First-principles data

rubidium manganese iodide (Rb₂MnI₆) (space group Fm3̄m, #225) by r2SCAN meta-GGA → E_form -1.2 eV atom⁻¹
chromium titanium fluoride (CrTiF₅) (space group Immm, #71) by TM (remark: doubtful: the run may have ended in a false, metastable or unconverged electronic or spin state) → density of states within about 0.2 eV of the Fermi energy 0.846 states/eV per atom, spin polarisation of the electronic states near the Fermi level 21.92 %, maximum site-projected spin moment 3.797 μ_B